{"formula": "AlN(10-10), bare before modification, with each of 4.3 N per nm² replaced by 3 Br", "case": "0.93 nm² supercell", "xc": "r²SCAN+rVV10", "remark": "a rebuilt layer, which a real surface needn't reach", "pre-modification mean Bader charge, lifted surface Al bonded to 4 added Br [e]": 2.50, "⟨q_Bader⟩ after modification, lifted surface Al bonded to 4 added Br [e]": 2.36}
{"formula": "HCl-adsorbed a-Al2O3 (7.2 HCl/nm², initially bare surface)", "case": "1.11 nm² supercell", "xc": "r²SCAN+rVV10", "remark": "a rebuilt layer, which a real surface needn't reach; one patch of a glass that a learned potential made", "average Bader charge, before surface modification, on surface O atoms that receive 1 added H [e]": -1.70, "mean Bader charge of surface O bonded to 1 added H, after modification [e]": -1.52, "mean O–Al back-bond length before modification, for back bonds that stay intact, surface O bonded to 1 of the added H [angstrom]": 1.748, "average backbond length to Al after the modification for surface O bound to 1 of the added H (intact backbonds only) [angstrom]": 1.833}
{"formula": "originally adsorbate-free (101) facet of anatase TiO2 after an uptake of 2.6 HCl per nm²", "case": "1.16 nm² supercell", "xc": "r²SCAN+rVV10", "average Bader charge, before surface modification, on surface O atoms that receive 1 added H [e]": -1.04, "mean Bader charge of surface O bonded to 1 added H, after modification [e]": -1.23, "mean O–Ti back-bond length before modification, for back bonds that stay intact, surface O bonded to 1 of the added H [angstrom]": 1.829, "average backbond length to Ti after the modification for surface O bound to 1 of the added H (intact backbonds only) [angstrom]": 1.988}
{"formula": "F-substituted α-MoO3(010) (initially bare, 5.4 O replaced per nm², 2 F per replaced O)", "case": "1.29 nm² supercell", "xc": "r²SCAN+rVV10", "remark": "a rebuilt layer, which a real surface needn't reach; the slab may be too thin", "average Bader charge, before surface modification, on surface Mo atoms that receive 1 added F [e]": 2.80, "mean Bader charge of surface Mo bonded to 1 added F, after modification [e]": 2.83, "mean Mo–O back-bond length before modification, for back bonds that stay intact, surface Mo bonded to 1 of the added F [angstrom]": 1.956, "average backbond length to O after the modification for surface Mo bound to 1 of the added F (intact backbonds only) [angstrom]": 1.949}
{"formula": "initially bare Ge(100), with buckled dimers (p(2×2)), after adsorbing 9.4 F per nm²", "case": "1.28 nm² cell", "xc": "r²SCAN+rVV10", "remark": "a rebuilt layer, which a real surface needn't reach", "average Bader charge, before surface modification, on surface Ge atoms that receive 1 added F [e]": 0.07, "mean Bader charge of surface Ge bonded to 1 added F, after modification [e]": 0.74, "starting mean length of the surviving Ge–Ge back bonds at surface Ge to which 1 added F will be bonded [angstrom]": 2.499, "mean Ge–Ge back-bond length after modification, intact back bonds of surface Ge bonded to 1 added F [angstrom]": 2.464}
{"formula": "OH-terminated amorphous HfO2 (6.7 nm⁻² initially) after OH-to-Cl exchange of 6.7 nm⁻²", "case": "1.20 nm² supercell", "xc": "r²SCAN+rVV10", "remark": "a rebuilt layer, which a real surface needn't reach; one patch of a glass that a learned potential made", "average Bader charge, before surface modification, on surface Hf atoms that receive 2 added Cl [e]": 2.72, "mean Bader charge of surface Hf bonded to 2 added Cl, after modification [e]": 2.65, "mean Hf–O back-bond length before modification, for back bonds that stay intact, surface Hf bonded to 2 of the added Cl [angstrom]": 2.133, "average backbond length to O after the modification for surface Hf bound to 2 of the added Cl (intact backbonds only) [angstrom]": 2.091}
{"formula": "Pt(111) + 3.7 O/nm² (adsorbed on the bare surface)", "case": "0.80 nm² supercell", "xc": "r²SCAN+rVV10", "remark": "r2SCAN+rVV10's magnetism here may be an artefact", "average Bader charge, before surface modification, on surface Pt atoms that receive 1 added O [e]": -0.05, "mean Bader charge of surface Pt bonded to 1 added O, after modification [e]": 0.24, "starting mean length of the surviving Pt–Pt back bonds at surface Pt to which 1 added O will be bonded [angstrom]": 2.782, "mean Pt–Pt back-bond length after modification, intact back bonds of surface Pt bonded to 1 added O [angstrom]": 2.793}
{"formula": "4H-SiC(0001), with one H on each top Si atom, after adsorbing 6.1 HCl per nm²", "case": "0.98 nm² supercell", "xc": "r²SCAN+rVV10", "remark": "a rebuilt layer, which a real surface needn't reach; on the hexagonally stacked one of this polytype's two terraces", "pre-modification mean Bader charge, lifted surface Si bonded to 2 added Cl [e]": 2.87, "⟨q_Bader⟩ after modification, lifted surface Si bonded to 2 added Cl [e]": 2.93, "average length of the intact Si–C back bonds before surface modification (lifted surface Si bonded to 2 added Cl) [angstrom]": 1.879, "Si–C bond length following modification, averaged over the intact back bonds of raised surface Si bonded to 2 added Cl [angstrom]": 1.847}
{"formula": "rearranged OH-terminated amorphous InGaZnO4 with 5.2 OH/nm² replaced by Br", "case": "1.16 nm² supercell", "xc": "r²SCAN+rVV10", "remark": "a rebuilt layer, which a real surface needn't reach; one patch of a glass that a learned potential made", "average Bader charge, before surface modification, on surface In atoms that receive 2 added Br [e]": 1.98, "mean Bader charge of surface In bonded to 2 added Br, after modification [e]": 1.79, "mean In–O back-bond length before modification, for back bonds that stay intact, surface In bonded to 2 of the added Br [angstrom]": 2.193, "average backbond length to O after the modification for surface In bound to 2 of the added Br (intact backbonds only) [angstrom]": 2.126}
{"formula": "hydroxyl-terminated MgO(111) slab (13.1 bridging OH/nm²) that has adsorbed 4.4 HF/nm²", "case": "0.92 nm² supercell", "xc": "r²SCAN+rVV10", "remark": "a rebuilt layer, which a real surface needn't reach", "pre-modification mean Bader charge, lifted surface O bonded to 1 added H [e]": -1.43, "⟨q_Bader⟩ after modification, lifted surface O bonded to 1 added H [e]": -1.23}
{"formula": "initially bare CoSi2(111), ending in a Si-Co-Si trilayer, after adsorbing 16.4 H per nm²", "case": "1.10 nm² supercell", "xc": "r²SCAN+rVV10", "average Bader charge, before surface modification, on surface Co atoms that receive 1 added H [e]": -1.02, "mean Bader charge of surface Co bonded to 1 added H, after modification [e]": -1.08, "mean Co–Si back-bond length before modification, for back bonds that stay intact, surface Co bonded to 1 of the added H [angstrom]": 2.287, "average backbond length to Si after the modification for surface Co bound to 1 of the added H (intact backbonds only) [angstrom]": 2.282}
{"formula": "initially bare Al(110), after adsorbing 13.3 S per nm²", "case": "0.90 nm² cell", "xc": "r²SCAN+rVV10", "remark": "a rebuilt layer, which a real surface needn't reach", "pre-modification mean Bader charge, lifted surface Al bonded to 4 added S [e]": -0.07, "⟨q_Bader⟩ after modification, lifted surface Al bonded to 4 added S [e]": 2.35, "mean Al–Al back-bond length before modification (intact bonds, lifted surface Al bonded to 4 added S) [angstrom]": 2.820, "average length of the intact Al–Al back bonds after surface modification, for a lifted surface Al bonded to 4 added S [angstrom]": 2.999}
{"formula": "Cu(100) + 3.9 N/nm² (adsorbed on the bare surface)", "case": "1.01 nm² supercell", "xc": "r²SCAN+rVV10", "average Bader charge, before surface modification, on surface Cu atoms that receive 1 added N [e]": -0.01, "mean Bader charge of surface Cu bonded to 1 added N, after modification [e]": 0.22, "starting mean length of the surviving Cu–Cu back bonds at surface Cu to which 1 added N will be bonded [angstrom]": 2.503, "mean Cu–Cu back-bond length after modification, intact back bonds of surface Cu bonded to 1 added N [angstrom]": 2.548}
{"formula": "GaN(0001) with 75% of the surface Ga atoms terminated by OH and 25% by H2O, after adsorption of 7.6 HCl/nm²", "case": "1.05 nm² supercell", "xc": "r²SCAN+rVV10", "remark": "a rebuilt layer, which a real surface needn't reach; the polar slab has an unscreened field; the starting surface has a lower form", "pre-modification mean Bader charge, lifted surface Ga bonded to 1 added Cl [e]": 1.74, "⟨q_Bader⟩ after modification, lifted surface Ga bonded to 1 added Cl [e]": 1.95}
{"formula": "initially clean InP(110) after adsorption of 5.4 Cl atoms per nm²", "case": "1.47 nm² supercell", "xc": "r²SCAN+rVV10", "remark": "a rebuilt layer, which a real surface needn't reach", "pre-modification mean Bader charge, lifted surface In bonded to 2 added Cl [e]": 0.87, "⟨q_Bader⟩ after modification, lifted surface In bonded to 2 added Cl [e]": 1.29, "average length of the intact In–P back bonds before surface modification (lifted surface In bonded to 2 added Cl) [angstrom]": 2.509, "In–P bond length following modification, averaged over the intact back bonds of raised surface In bonded to 2 added Cl [angstrom]": 2.648}
{"formula": "silanol-terminated alpha-quartz SiO2 (0001) surface (9.7 geminal OH/nm²) after a HCl uptake of 5.6 molecules/nm²", "case": "1.44 nm² supercell", "xc": "r²SCAN+rVV10", "average Bader charge, before surface modification, on surface Si atoms that receive 1 added Cl [e]": 3.35, "mean Bader charge of surface Si bonded to 1 added Cl, after modification [e]": 3.29, "mean Si–O back-bond length before modification, for back bonds that stay intact, surface Si bonded to 1 of the added Cl [angstrom]": 1.620, "average backbond length to O after the modification for surface Si bound to 1 of the added Cl (intact backbonds only) [angstrom]": 1.614}
{"formula": "initially clean NiAl(110) after adsorption of 13.0 Br atoms per nm²", "case": "0.92 nm² supercell", "xc": "r²SCAN+rVV10", "remark": "a rebuilt layer, which a real surface needn't reach", "average Bader charge, before surface modification, on surface Al atoms that receive 1 added Br [e]": 1.51, "mean Bader charge of surface Al bonded to 1 added Br, after modification [e]": 1.75, "mean Al–Ni back-bond length before modification, for back bonds that stay intact, surface Al bonded to 1 of the added Br [angstrom]": 2.508, "average backbond length to Ni after the modification for surface Al bound to 1 of the added Br (intact backbonds only) [angstrom]": 2.496}
{"formula": "Si0.5Ge0.5(100)-(2×1), one H on each dimer atom, with 6.5 H nm⁻² subsequently substituted by I", "case": "1.23 nm² supercell", "xc": "r²SCAN+rVV10", "remark": "one random arrangement of the alloy", "average Bader charge, before surface modification, on surface Ge atoms that receive 1 added I [e]": 0.14, "mean Bader charge of surface Ge bonded to 1 added I, after modification [e]": 0.14, "mean length of the intact back bonds to Ge, Si before the modification (surface Ge bonded to 1 I of the added atoms) [Å]": 2.431, "mean length of the intact back bonds to Ge, Si after the modification (surface Ge bonded to 1 I of the added atoms) [Å]": 2.456}
{"formula": "cubic TaN(100), bare before modification, with each of 2.6 N per nm² replaced by 3 Cl", "case": "0.77 nm² supercell", "xc": "r²SCAN+rVV10", "remark": "r2SCAN+rVV10's magnetism here may be an artefact; the starting surface has a lower form", "average Bader charge, before surface modification, on surface Ta atoms that receive 1 added Cl [e]": 1.90, "mean Bader charge of surface Ta bonded to 1 added Cl, after modification [e]": 1.84, "mean Ta–N back-bond length before modification, for back bonds that stay intact, surface Ta bonded to 1 of the added Cl [angstrom]": 2.182, "average backbond length to N after the modification for surface Ta bound to 1 of the added Cl (intact backbonds only) [angstrom]": 2.194}
{"formula": "initially bare wurtzite ZnO(10-10), after adsorbing 6.0 HCl per nm²", "case": "1.34 nm² cell", "xc": "r²SCAN+rVV10", "average Bader charge, before surface modification, on surface Zn atoms that receive 2 added Cl [e]": 1.24, "mean Bader charge of surface Zn bonded to 2 added Cl, after modification [e]": 1.28, "mean Zn–O back-bond length before modification, for back bonds that stay intact, surface Zn bonded to 2 of the added Cl [angstrom]": 1.888, "average backbond length to O after the modification for surface Zn bound to 2 of the added Cl (intact backbonds only) [angstrom]": 2.064}
{"formula": "Ir(111) + 15.7 Br/nm² (adsorbed on the bare surface)", "case": "0.76 nm² supercell", "xc": "r²SCAN+rVV10", "remark": "a rebuilt layer, which a real surface needn't reach", "pre-modification mean Bader charge, lifted surface Ir bonded to 6 added Br [e]": -0.07, "⟨q_Bader⟩ after modification, lifted surface Ir bonded to 6 added Br [e]": 0.70}
{"formula": "originally adsorbate-free β-Si3N4(10-10) with 2.3 × 10¹⁴ N atoms/cm² each replaced by 3 F", "case": "1.32 nm² supercell", "xc": "r²SCAN+rVV10", "remark": "a rebuilt layer, which a real surface needn't reach", "average Bader charge, before surface modification, on surface Si atoms that receive 1 added F [e]": 3.15, "mean Bader charge of surface Si bonded to 1 added F, after modification [e]": 3.24, "mean Si–N back-bond length before modification, for back bonds that stay intact, surface Si bonded to 1 of the added F [angstrom]": 1.727, "average backbond length to N after the modification for surface Si bound to 1 of the added F (intact backbonds only) [angstrom]": 1.712}
{"formula": "H-capped Si(100)-(2×1) dimer surface, one H per dimer atom, after I substitution of 5.1 H per square nanometre", "case": "1.18 nm² supercell", "xc": "r²SCAN+rVV10", "average Bader charge, before surface modification, on surface Si atoms that receive 1 added I [e]": 0.68, "mean Bader charge of surface Si bonded to 1 added I, after modification [e]": 0.44, "starting mean length of the surviving Si–Si back bonds at surface Si to which 1 added I will be bonded [angstrom]": 2.373, "mean Si–Si back-bond length after modification, intact back bonds of surface Si bonded to 1 added I [angstrom]": 2.377}
{"formula": "initially bare bixbyite In2O3(111), after adsorbing 10.1 HF per nm²", "case": "1.78 nm² cell", "xc": "r²SCAN+rVV10", "remark": "a rebuilt layer, which a real surface needn't reach", "average Bader charge, before surface modification, on surface O atoms that receive 1 added H [e]": -1.24, "mean Bader charge of surface O bonded to 1 added H, after modification [e]": -1.26, "mean O–In back-bond length before modification, for back bonds that stay intact, surface O bonded to 1 of the added H [angstrom]": 2.133, "average backbond length to In after the modification for surface O bound to 1 of the added H (intact backbonds only) [angstrom]": 2.234}